r2SCAN on r2SCAN+rVV10 geometries predicts that an Al atom (bonded to 3 Cl, and to O of the surface) of intact adsorbed AlCl3 on dried amorphous SiO2, with strained, exposed Si and 1.4 free OH per nm² (coverage 0.69 per nm²) (remark: one small patch, and a learned potential made the glass; the surface is metastable, as it has a lower form; at best metastable, as a reacted form is lower) has a Bader charge of Al (ground state) of 2.41 e, a Bader charge of Al (with the core hole, counting its charge) of 2.63 e and an adsorbate's gain of Bader electrons with the core hole (which overstates the charge transfer) of 0.12.